DFT results

- low-density a-InGaZnO4 (ρ = 4.75 g/cm³), O atom (bonded to 2 Ga and 1 Zn at 1.83 to 2.15 Å), melt-quench model no. 8, without defects: r²SCAN (remark: such values missed their lab check; a learned potential made the glass; the sign means little, as η is near 1) ¹⁷O quadrupolar coupling constant C_Q -3.44 MHz, η_Q 0.93